First-principles data

amorphous InGaZnO4 with a low mass density of 5.24 g cm⁻³, In atom (bonded to 5 O; 3.00 Å from the defect) at an O vacancy holding two H (charge 0; as two H on metals; the missing O was bonded to 2 Ga and 1 Zn; nearest metals Zn at 1.7 Å, Ga at 2.0 Å, Ga at 2.7 Å, Zn at 2.8 Å and Zn at 3.5 Å)
functional: HSE06 on r²SCAN geometries
remark: such values missed their lab check, which had only other elements; a learned potential made the glass; includes a lasting rearrangement of the glass
C_Q (e²qQ/h) of ¹¹⁵In: 243 MHz

amorphous In-Ga-Zn oxide (In:Ga:Zn = 5:1:3), In atom (bonded to 6 O; 3.62 Å from the defect) at interstitial H (charge +1; as a hydroxyl; nearest metals Zn at 2.3 Å, Zn at 2.6 Å, In at 2.6 Å, In at 2.6 Å and Ga at 2.8 Å)
functional: LAK on r²SCAN geometries
remark: such values missed their lab check, which had only other elements; a learned potential made the glass
C_Q (e²qQ/h) of ¹¹⁵In: 159 MHz